Calculated properties

Formula & System & Method & Remark & Orders of magnitude by which uptake on W(110) is faster than on Si3N4 at 250 °C & Orders of magnitude by which uptake on W(110) is faster than on Si3N4 at 400 °C & Orders of magnitude by which uptake on W(110) is faster than on Si3N4 at 550 °C \\
\hline
bare W(110) versus amorphous Si3N4 with 4.3 NH2 and 4.3 NH per nm² & initial uptake of WCl5 after the inhibitor aniline (100 Pa; a full layer wherever it stays), precursor at 10 Pa & transition-state theory on r2SCAN+rVV10 (no better than guessing on published processes) & this method missed its lab check on sticking probabilities; first steps on ideal surfaces, not a film's selectivity; one patch of a glass that a learned potential made; the slab has a lower form; this approach missed its lab check on selectivity; uptake on W(110) may be too high & 0.0 & 0.0 & 0.0 \\